Simulation summary

CuIn2SbO6 (R3) by DFT (r2SCAN) -> real relative permittivity (n² − k²) at 633 nm 3.7, imaginary part of the dielectric constant at a wavelength of 633 nm 0.80
Ba4Bi3ZnO12 (Im-3m) by DFT (r2SCAN) -> real relative permittivity (n² − k²) at 633 nm 4.9, imaginary part of the dielectric constant at a wavelength of 633 nm 0.85
Sc3Mg2Cu (P4/mmm) by DFT (r2SCAN) -> real relative permittivity (n² − k²) at 633 nm -5.9, imaginary part of the dielectric constant at a wavelength of 633 nm 13
La2YAg2 (P21/m) by DFT (r2SCAN) -> real relative permittivity (n² − k²) at 633 nm -9.4, imaginary part of the dielectric constant at a wavelength of 633 nm 18
ScTiCuGa (F-43m) by DFT (r2SCAN) -> real relative permittivity (n² − k²) at 633 nm 0.38, imaginary part of the dielectric constant at a wavelength of 633 nm 12
Cu3Al (P4/mmm) by DFT (r2SCAN) -> real relative permittivity (n² − k²) at 633 nm -14, imaginary part of the dielectric constant at a wavelength of 633 nm 5.9
Mg6Zn7 (R-3m) by DFT (r2SCAN) -> real relative permittivity (n² − k²) at 633 nm -35, imaginary part of the dielectric constant at a wavelength of 633 nm 26
PdCuGa6 (C2/m) by DFT (r2SCAN) -> real relative permittivity (n² − k²) at 633 nm -13, imaginary part of the dielectric constant at a wavelength of 633 nm 31
YPd2Cu (I4/mmm) by DFT (r2SCAN) -> real relative permittivity (n² − k²) at 633 nm 3.3, imaginary part of the dielectric constant at a wavelength of 633 nm 16
Ag3In (Pmm2) by DFT (r2SCAN) -> real relative permittivity (n² − k²) at 633 nm -20, imaginary part of the dielectric constant at a wavelength of 633 nm 13
TiMo5 (Cmmm) by DFT (r2SCAN) -> real relative permittivity (n² − k²) at 633 nm -2.8, imaginary part of the dielectric constant at a wavelength of 633 nm 30
HfNi4Pd (F-43m) by DFT (r2SCAN) -> real relative permittivity (n² − k²) at 633 nm -10, imaginary part of the dielectric constant at a wavelength of 633 nm 23